Relaxed structures from a DFT study of interstitial Li at the In core of the 30° Shockley partial in InP (F-43m)

They can include metastable forms and reference structures, such as a clean host or a free molecule. Learned potentials proposed many of the starting structures, and made any amorphous part.

The defect in the dipole's cell (In288LiP288, charge +2, net moment 1 μB), relaxed in r2SCAN:
577
Lattice="22.3452 -20.4671 0.9988 21.172 20.4671 -0.9253 0 0 16.707" pbc="T T T"
P 13.003 9.791 -0.404
P 27.509 9.782 -0.252
In 15.43 10.634 -0.279
In 29.901 10.651 -0.336
P 15.462 13.202 -0.259
P 17.892 6.391 -0.226
P 25.137 6.376 -0.188
In 20.31 7.227 -0.188
In 27.534 7.231 -0.243
P 20.282 9.783 -0.208
In 22.694 10.629 -0.201
P 22.698 13.185 -0.166
In 17.892 14.033 -0.177
In 25.103 14.037 -0.198
P 22.805 2.967 -0.101
In 25.203 3.823 -0.121
P 17.965 16.594 -0.084
P 25.128 16.591 -0.117
In 20.391 17.466 -0.065
In 15.858 0.446 0.038
In 22.934 0.415 0.033
P 13.52 -0.476 0.142
In 20.699 -2.981 0.175
In 27.987 -2.987 0.248
In 13.547 -3.029 0.295
P 30.524 -7.231 0.397
P 32.964 -3.746 0.379
In 11.174 -6.56 0.485
In 32.943 -6.336 0.488
P 11.225 -4.047 0.495
P 8.735 -7.278 0.622
In 6.345 -3.004 0.738
In 35.392 -2.903 0.817
P 6.392 -0.442 0.872
In 4.06 0.471 0.991
P 42.958 -0.44 1.091
P 35.566 -0.325 1.182
In 40.574 0.432 1.171
P 4.405 3.005 1.244
In 6.859 3.834 1.305
P 6.92 6.391 1.422
P 9.973 -0.635 1.633
In 35.957 3.963 1.569
P 35.973 6.485 1.558
In 9.358 7.205 1.619
P 11.89 2.924 1.719
P 33.528 3.145 1.691
In 31.128 7.308 1.724
P 31.128 9.845 1.738
In 11.792 10.669 1.665
In 14.3 3.828 1.846
P 14.241 6.386 1.765
P 28.755 6.393 1.839
P 16.65 9.792 1.819
In 26.306 10.631 1.845
In 28.799 3.84 1.916
P 21.522 6.377 1.908
In 16.665 7.231 1.851
In 23.93 7.225 1.902
P 23.901 9.78 1.885
In 19.072 10.63 1.879
P 19.091 13.189 1.914
P 26.303 13.185 1.876
In 21.506 14.043 1.931
P 31.254 -0.46 2.007
P 19.181 2.978 1.958
P 26.416 2.968 1.971
In 21.591 3.823 1.978
P 21.565 16.602 2.021
In 23.977 17.469 1.997
P 24.173 -0.443 2.119
In 12.242 0.414 2.144
In 19.346 0.43 2.141
In 26.566 0.415 2.089
In 21.939 -16.612 2.243
P 16.946 -0.423 2.188
P 19.521 -17.478 2.293
P 22.003 -14.058 2.333
In 24.422 -13.208 2.34
In 21.994 -6.388 2.342
P 21.925 -3.834 2.267
In 17.101 -2.975 2.302
In 24.336 -2.994 2.278
In 17.219 -13.167 2.398
P 17.203 -10.622 2.426
P 24.441 -10.65 2.373
In 19.615 -9.782 2.376
In 26.863 -9.809 2.419
P 19.582 -7.23 2.359
P 26.851 -7.249 2.389
In 14.751 -6.395 2.449
P 14.707 -3.841 2.41
P 29.225 -3.843 2.366
In 31.641 -2.97 2.409
In 33.469 0.663 2.442
In 29.272 -6.405 2.465
In 9.96 -3.099 2.478
P 31.725 -10.685 2.564
In 12.372 -9.805 2.569
P 12.355 -7.26 2.61
P 34.159 -7.217 2.602
In 7.53 -6.433 2.719
In 36.588 -6.384 2.809
P 7.557 -3.883 2.776
In 7.823 0.432 2.802
P 36.642 -3.809 2.885
In 39.099 -3.006 2.999
P 2.971 -0.438 3.096
P 39.337 -0.45 3.213
In 0.587 0.438 3.153
In 36.954 0.406 3.291
P 8.133 2.931 3.377
P 37.105 2.976 3.583
In 10.591 3.726 3.746
P 10.582 6.311 3.729
In 34.772 7.294 3.676
In 32.353 3.994 3.849
P 32.349 6.514 3.8
In 12.998 7.213 3.835
P 13.003 9.789 3.772
In 29.92 10.665 3.841
In 27.547 7.244 3.932
P 27.522 9.796 3.924
In 15.425 10.643 3.894
P 15.448 13.213 3.909
P 15.523 2.974 3.972
P 30.028 2.961 3.978
In 17.949 3.821 4.03
P 17.884 6.378 3.951
P 25.149 6.38 3.987
In 20.303 7.223 3.99
P 20.284 9.781 3.968
In 22.697 10.634 3.976
P 22.713 13.193 4.009
In 17.877 14.042 3.999
In 25.122 14.053 3.978
In 30.104 0.383 4.139
P 22.814 2.97 4.074
In 25.21 3.825 4.055
P 17.939 16.604 4.092
P 25.189 16.614 4.057
In 20.364 17.464 4.114
P 27.725 -0.458 4.216
P 20.585 -0.434 4.215
In 15.658 0.429 4.239
In 22.979 0.42 4.203
P 23.126 -17.472 4.329
In 25.551 -16.61 4.337
In 18.332 -16.608 4.396
P 25.626 -14.054 4.433
In 20.805 -13.198 4.429
P 23.205 -7.24 4.439
P 18.317 -3.834 4.383
P 25.558 -3.848 4.385
In 20.718 -2.985 4.351
In 27.974 -3.004 4.429
P 13.219 -0.431 4.37
P 18.392 -14.052 4.473
In 28.052 -13.21 4.501
P 20.812 -10.641 4.462
P 28.088 -10.647 4.519
In 16.004 -9.785 4.528
In 23.228 -9.796 4.458
P 15.974 -7.238 4.52
In 18.378 -6.386 4.451
In 25.624 -6.405 4.467
In 13.473 -2.981 4.476
P 13.601 -10.639 4.624
In 30.515 -9.802 4.632
P 30.528 -7.226 4.571
P 32.983 -3.734 4.551
In 11.111 -6.352 4.672
In 32.946 -6.326 4.662
P 11.056 -3.763 4.689
P 8.731 -7.253 4.799
In 6.433 -2.998 4.906
In 35.448 -2.979 5.001
P 6.734 -0.438 4.995
In 4.291 0.429 5.132
In 33.591 0.656 5.239
P 42.871 -0.441 5.276
In 40.486 0.434 5.347
P 35.842 -0.467 5.44
P 4.442 2.984 5.408
In 6.882 3.817 5.462
P 6.93 6.38 5.584
In 35.961 3.924 5.686
P 35.982 6.463 5.743
In 9.362 7.204 5.787
In 11.791 10.668 5.84
P 11.838 2.889 5.926
P 33.575 3.116 5.89
P 14.227 6.362 5.945
In 31.137 7.299 5.913
P 31.13 9.838 5.918
In 14.27 3.797 6.034
P 28.759 6.392 6.012
In 16.652 7.22 6.024
P 16.644 9.784 5.988
In 26.305 10.625 6.02
P 19.187 2.979 6.131
P 26.423 2.969 6.147
In 28.81 3.837 6.051
P 21.524 6.377 6.082
In 23.932 7.224 6.073
P 23.9 9.778 6.06
In 19.067 10.627 6.051
P 19.091 13.187 6.08
P 26.297 13.177 6.058
In 21.507 14.044 6.1
P 31.462 -0.392 6.217
In 21.596 3.823 6.151
P 21.571 16.604 6.181
In 23.982 17.479 6.152
P 16.966 -0.432 6.284
P 24.159 -0.443 6.318
In 19.36 0.429 6.273
In 26.547 0.417 6.297
In 21.929 -16.609 6.424
P 19.515 -17.477 6.469
P 22.001 -14.053 6.51
In 24.418 -13.196 6.518
P 24.444 -10.639 6.549
P 19.581 -7.229 6.545
In 21.993 -6.389 6.524
P 14.707 -3.851 6.536
P 21.924 -3.834 6.454
P 29.254 -3.821 6.538
In 17.099 -2.983 6.457
In 24.335 -2.994 6.46
In 17.216 -13.17 6.575
P 17.205 -10.622 6.612
In 19.616 -9.781 6.557
In 26.868 -9.799 6.599
P 26.862 -7.237 6.566
In 14.756 -6.402 6.606
In 29.285 -6.388 6.64
In 31.672 -2.928 6.578
In 12.101 0.406 6.565
P 31.725 -10.687 6.737
In 12.372 -9.81 6.706
P 12.357 -7.267 6.7
P 34.158 -7.22 6.777
In 7.524 -6.449 6.909
In 9.924 -3.099 6.918
In 36.593 -6.411 7.004
P 7.526 -3.904 6.998
P 36.648 -3.846 7.101
In 39.091 -3 7.19
P 2.998 -0.426 7.183
In 7.68 0.449 7.228
In 0.605 0.439 7.264
P 39.317 -0.444 7.444
In 36.945 0.469 7.549
P 8.087 2.967 7.579
P 9.93 -0.626 7.741
P 37.109 3.016 7.756
In 34.765 7.304 7.841
In 10.558 3.745 7.942
P 10.572 6.324 7.908
P 13.003 9.789 7.947
In 32.357 3.919 7.979
P 32.361 6.463 7.979
In 12.993 7.214 8.011
In 29.907 10.641 8.019
P 15.551 2.979 8.144
P 17.889 6.393 8.125
In 27.542 7.226 8.106
P 20.28 9.783 8.142
P 27.512 9.778 8.101
In 15.432 10.626 8.073
P 15.465 13.191 8.091
P 30.005 3.004 8.156
In 17.962 3.84 8.2
In 25.21 3.823 8.228
P 25.141 6.375 8.165
In 20.308 7.228 8.162
In 22.693 10.63 8.15
P 22.696 13.186 8.185
In 17.891 14.036 8.172
In 25.102 14.037 8.153
P 25.128 16.592 8.234
In 30.186 0.463 8.254
P 22.81 2.969 8.252
P 17.967 16.597 8.259
In 20.393 17.468 8.287
P 20.533 -0.429 8.399
P 27.805 -0.438 8.376
In 15.856 0.446 8.39
In 22.935 0.417 8.386
P 23.137 -17.474 8.495
In 25.563 -16.612 8.496
In 20.699 -2.98 8.528
P 13.519 -0.476 8.495
In 18.345 -16.603 8.575
P 25.63 -14.056 8.598
P 18.398 -14.048 8.65
In 20.809 -13.194 8.607
P 20.82 -10.639 8.64
In 23.235 -9.792 8.637
P 23.215 -7.236 8.615
In 18.363 -6.381 8.63
In 25.633 -6.395 8.642
P 18.293 -3.826 8.562
P 25.576 -3.837 8.561
In 13.546 -3.03 8.648
In 27.993 -2.99 8.598
In 28.06 -13.223 8.668
P 28.088 -10.657 8.693
In 15.987 -9.78 8.704
P 15.954 -7.228 8.701
P 30.524 -7.232 8.749
P 32.967 -3.75 8.73
P 13.575 -10.615 8.802
In 30.514 -9.809 8.807
In 11.173 -6.561 8.84
In 32.943 -6.341 8.839
P 11.224 -4.048 8.849
P 8.737 -7.286 8.976
In 6.344 -3.004 9.09
In 35.411 -2.973 9.177
P 6.391 -0.441 9.223
In 4.059 0.471 9.34
P 42.963 -0.44 9.444
In 40.577 0.431 9.502
P 35.656 -0.419 9.592
P 4.404 3.005 9.597
In 6.857 3.834 9.659
P 6.918 6.39 9.775
In 35.965 3.922 9.863
P 35.977 6.459 9.91
P 9.973 -0.635 9.985
In 9.357 7.202 9.972
In 11.792 10.662 10.018
P 11.889 2.924 10.072
P 33.549 3.159 10.095
P 14.241 6.385 10.118
In 31.142 7.288 10.073
P 31.132 9.83 10.094
In 14.299 3.827 10.199
P 28.759 6.395 10.193
In 16.664 7.229 10.205
P 16.649 9.789 10.174
P 23.899 9.782 10.236
In 19.071 10.628 10.23
In 26.305 10.631 10.194
P 26.302 13.185 10.227
P 19.178 2.979 10.309
P 26.422 2.971 10.324
In 21.589 3.825 10.326
In 28.807 3.843 10.253
P 21.52 6.379 10.259
In 23.928 7.227 10.25
P 19.092 13.187 10.262
In 21.507 14.041 10.283
In 23.979 17.469 10.349
P 31.301 -0.453 10.414
In 26.563 0.419 10.439
In 33.539 0.672 10.448
P 21.568 16.6 10.371
P 16.943 -0.423 10.541
P 24.172 -0.441 10.472
In 12.241 0.413 10.498
In 19.342 0.431 10.492
P 19.535 -17.479 10.643
In 21.946 -16.611 10.597
P 21.926 -3.833 10.621
In 24.337 -2.993 10.631
P 22.007 -14.056 10.686
In 17.214 -13.173 10.746
In 24.426 -13.205 10.694
P 24.445 -10.647 10.726
In 19.615 -9.782 10.728
P 19.583 -7.23 10.713
P 26.856 -7.245 10.743
In 21.995 -6.388 10.696
P 29.235 -3.836 10.72
In 17.099 -2.975 10.655
P 17.204 -10.625 10.779
In 26.866 -9.806 10.773
In 14.75 -6.396 10.802
In 29.278 -6.402 10.818
P 14.706 -3.842 10.763
In 9.959 -3.098 10.831
In 31.66 -2.987 10.77
P 31.724 -10.688 10.917
In 12.372 -9.808 10.922
P 12.355 -7.263 10.965
P 34.161 -7.225 10.954
In 7.529 -6.432 11.069
P 7.556 -3.882 11.128
In 36.598 -6.418 11.169
P 36.662 -3.85 11.247
In 7.822 0.432 11.155
In 39.111 -3.022 11.351
P 2.979 -0.439 11.449
In 0.597 0.439 11.5
P 39.37 -0.465 11.569
In 37.007 0.408 11.649
P 8.132 2.931 11.73
P 37.118 2.975 11.913
In 34.778 7.284 12.015
In 10.59 3.725 12.1
P 10.581 6.309 12.083
P 13.003 9.786 12.127
In 32.34 3.985 12.197
P 32.353 6.505 12.17
In 12.998 7.21 12.189
In 29.917 10.669 12.185
P 15.523 2.973 12.325
P 30.012 2.98 12.345
P 17.884 6.378 12.306
P 25.144 6.382 12.338
In 20.302 7.223 12.342
In 27.54 7.248 12.277
P 20.283 9.781 12.321
P 27.519 9.799 12.275
In 15.427 10.634 12.254
In 22.696 10.633 12.328
P 15.453 13.202 12.276
In 25.122 14.053 12.33
P 22.807 2.971 12.423
In 17.948 3.82 12.383
In 25.202 3.829 12.399
P 22.713 13.193 12.362
In 17.884 14.027 12.352
P 17.951 16.588 12.442
P 25.189 16.614 12.41
In 30.081 0.416 12.499
In 20.374 17.458 12.468
P 27.72 -0.459 12.565
P 20.578 -0.435 12.566
In 15.657 0.429 12.592
In 22.969 0.421 12.551
P 23.127 -17.472 12.687
In 18.346 -16.607 12.739
In 25.552 -16.609 12.693
P 18.315 -3.836 12.736
P 25.56 -3.847 12.738
In 20.716 -2.986 12.704
P 13.218 -0.431 12.723
P 18.393 -14.052 12.822
P 25.626 -14.053 12.787
In 20.807 -13.197 12.78
P 20.813 -10.641 12.815
In 23.229 -9.796 12.811
P 23.206 -7.239 12.792
In 18.377 -6.388 12.804
In 25.624 -6.404 12.82
In 13.473 -2.981 12.83
In 27.976 -3.006 12.783
In 28.052 -13.21 12.855
P 28.087 -10.647 12.873
In 16.002 -9.788 12.878
P 15.973 -7.241 12.873
P 30.526 -7.228 12.927
P 32.984 -3.751 12.911
P 13.601 -10.648 12.977
In 30.515 -9.805 12.986
In 11.11 -6.35 13.025
In 32.948 -6.345 13.017
P 11.055 -3.762 13.042
P 8.729 -7.25 13.149
In 6.433 -2.997 13.259
In 35.448 -3.011 13.338
P 6.736 -0.438 13.349
In 4.294 0.43 13.486
P 42.896 -0.447 13.629
In 33.531 0.629 13.572
P 35.797 -0.468 13.744
In 40.523 0.436 13.682
P 4.443 2.984 13.763
In 6.883 3.817 13.816
P 6.93 6.38 13.938
In 35.98 3.92 14.005
P 35.978 6.453 14.093
In 9.362 7.203 14.141
In 11.793 10.665 14.195
P 11.838 2.889 14.28
P 33.577 3.086 14.276
P 14.227 6.362 14.3
In 31.119 7.322 14.253
P 16.646 9.781 14.349
P 31.124 9.855 14.267
In 14.271 3.797 14.388
In 28.776 3.855 14.406
P 21.522 6.377 14.435
P 28.746 6.405 14.364
In 16.654 7.218 14.381
In 23.93 7.224 14.426
P 23.899 9.778 14.414
In 19.069 10.623 14.407
In 26.303 10.626 14.372
P 19.093 13.184 14.438
P 26.296 13.178 14.411
P 19.186 2.978 14.484
P 26.401 2.97 14.495
In 21.595 3.823 14.504
In 21.509 14.041 14.456
P 21.574 16.601 14.539
In 23.985 17.478 14.507
P 16.965 -0.432 14.638
P 31.43 -0.409 14.557
In 19.359 0.429 14.627
In 26.526 0.417 14.641
P 24.143 -0.447 14.664
P 19.507 -17.478 14.826
In 21.928 -16.609 14.781
P 21.921 -3.837 14.807
In 17.099 -2.983 14.811
In 24.332 -2.997 14.813
P 21.998 -14.054 14.864
In 17.216 -13.175 14.922
In 24.417 -13.197 14.873
P 24.443 -10.64 14.903
In 19.613 -9.785 14.91
P 19.579 -7.232 14.898
P 26.86 -7.238 14.92
In 21.991 -6.392 14.877
P 14.707 -3.85 14.889
P 29.248 -3.823 14.894
In 31.67 -2.952 14.939
In 12.101 0.406 14.919
P 17.201 -10.628 14.964
In 26.866 -9.8 14.953
In 14.756 -6.402 14.959
In 29.283 -6.392 14.996
P 31.726 -10.687 15.091
In 12.372 -9.809 15.054
P 12.357 -7.266 15.052
P 34.159 -7.222 15.135
In 7.523 -6.447 15.26
In 9.924 -3.097 15.271
In 36.59 -6.402 15.361
P 7.525 -3.901 15.351
P 36.64 -3.827 15.461
In 39.099 -3.04 15.539
P 3.003 -0.427 15.539
In 0.612 0.439 15.624
In 7.68 0.449 15.583
P 39.375 -0.481 15.78
In 37.033 0.395 15.864
P 8.088 2.967 15.933
P 9.93 -0.626 16.096
P 37.067 2.984 16.117
In 34.766 7.309 16.187
In 10.559 3.745 16.296
In 32.279 3.988 16.347
P 10.573 6.325 16.262
P 32.348 6.507 16.32
In 12.994 7.216 16.366
Li 34.573 1.85 16.497
P 15.553 2.979 16.498
P 29.967 3.006 16.501
In 30.154 0.464 16.608
In 17.965 3.839 16.555
P 27.777 -0.438 16.711
P 20.532 -0.43 16.752
P 23.136 -17.473 16.851
In 18.332 -16.612 16.933
In 25.563 -16.612 16.85
P 18.292 -3.827 16.915
P 25.571 -3.84 16.913
P 18.385 -14.057 17.004
P 25.63 -14.056 16.952
In 20.802 -13.202 16.961
In 28.06 -13.223 17.022
P 28.088 -10.657 17.047
P 20.814 -10.646 16.993
In 23.23 -9.797 16.991
P 23.211 -7.24 16.969
In 18.363 -6.382 16.983
In 25.629 -6.398 16.996
In 15.988 -9.779 17.056
P 15.954 -7.228 17.054
P 13.574 -10.612 17.152
In 30.515 -9.808 17.161
